First-principles data

Q: What does r2SCAN+U+rVV10 give for the silver chromium tin chloride AgCrSnCl6 (No. 149)?
A: The Ag 4d electron count per atom (filled states) is 9.9, the barycentre of the filled part of the Ag 4d band referenced to the valence band edge E_v is -1.82 eV, the Cr 3d electron count per atom (filled states) is 4.4, the barycentre of the filled part of the Cr 3d band referenced to the valence band edge E_v is -3.26 eV, the Sn 5s electron count per atom (filled states) is 1.9 and the barycentre of the filled part of the Sn 5s band referenced to the valence band edge E_v is -5.10 eV.

Task: estimate the r2SCAN shifted to the HSE06 gap result for KNa2LiH4 (Cmcm).
Answer: n_a(589 nm) 1.68, refractive index along the b axis at 589 nm 1.69 and c-axis refractive index at 589 nm 1.69

Q: What does r²SCAN give for the palladium copper telluride Pd8CuTe2 (No. 71)?
A: The Fermi-level DOS projected onto Pd 4d orbitals (per eV per Pd atom) is 0.31, the Fermi-level DOS projected onto Cu 3d orbitals (per eV per Cu atom) is 0.15, the Fermi-level DOS projected onto Te 5s orbitals (per eV per Te atom) is 0.060 and the Fermi-level DOS projected onto Te 5p orbitals (per eV per Te atom) is 0.46.

Task: estimate the r²SCAN result for the strontium palladium gallium silicide Sr2Pd3GaSi4 (No. 115).
Answer: ħω_p (intraband, unscreened) 4.94 eV, minimum principal-axis bare plasma energy ħω_p,min 3.34 eV, lowest plasmon energy 14.73 eV, Q_LSP (−ε′/ε″) at 633 nm 0.37, absorptance averaged over the solar spectrum in the opaque limit 38 % and daylight transmittance of a 10 nm film 35 %

Q: What does r²SCAN give for intermetallic La11Ni4Zn9 (No. 65)?
A: The avg. Bader charge (La) is 1.13 e, the avg. Bader charge (Ni) is -1.09 e and the avg. Bader charge (Zn) is -0.90 e.

Task: estimate the r2SCAN+rVV10 result for CH2N6O2 (No. 2).
Answer: N 2p electron count per atom (filled states) 3.0 and barycentre of the filled part of the N 2p band referenced to the valence band edge E_v -4.67 eV

Q: What does HSE give for BaTeSe2 (Pm)?
A: The theoretical band-gap energy (incl. SOC) is 0.00 eV.

Task: estimate the r2SCAN+U result for the cesium uranium fluoride Cs3UF7 (No. 8).
Answer: magnetic moment per atom 0.2 μB per atom

Q: What does HSE give for the manganese tungsten nitride MnWN2 (No. 57)?
A: The theoretical E_gap is 1.1 eV.

Task: estimate the r²SCAN result for the magnesium manganese gallium carbide MgMn4GaC2 (No. 187).
Answer: minimum Mn–C interatomic distance 1.97 Å, minimum Mn–Ga interatomic distance 2.66 Å and minimum Mg–Mn interatomic distance 2.91 Å

Task: estimate the r²SCAN result for Hf4SnC2S (No. 187).
Answer: interband contribution to ε_2 at 3 eV 12 and interband contribution to ε_2 at 5 eV 9.2

Q: What does r²SCAN give for Na6OBr4 (No. 167)?
A: The energy separation between the two highest valence bands is 0.15 eV.

Q: What does r²SCAN give for Hf2Ta4C3P3 (No. 15)?
A: The minimum Ta–C interatomic distance is 2.23 Å, the minimum Hf–C interatomic distance is 2.28 Å and the minimum Ta–P interatomic distance is 2.58 Å.

Task: estimate the r2SCAN+rVV10 shifted to the HSE06 gap result for PuHBr2 (No. 194).
Answer: long-wavelength index of refraction 2.02, high-frequency dielectric constant ε_∞ 4.06, n at 589 nm 2.07, long-wavelength birefringence 0.077, birefringence Δn at 589 nm 0.101 and Abbe no. 23

Task: estimate the r2SCAN+rVV10 result for C15H12AgN3O3S (No. 2).
Answer: average Bader volume of Ag 20.5 Å³, average Bader volume of C 10.2 Å³, average Bader volume of O 15.8 Å³, average Bader volume of N 10.4 Å³, average Bader volume of H 5.8 Å³ and average Bader volume of S 24.6 Å³

Q: What does r²SCAN give for AmSi2O2N2 (No. 1)?
A: The magnitude of m_s(Am) with SOC is 6.02 μ_B and the net spin moment with SOC is 6.86 μB per formula unit.